Computed values

rhombohedral WMoTa2C3 (R3m, rhombohedral)
functional: HISS+SOC
theoretical Eg: 0.00 eV

orthorhombic ZnHgS2 (Pna2_1, orthorhombic)
functional: DFT-r2SCAN
average electron effective mass: 0.12 m₀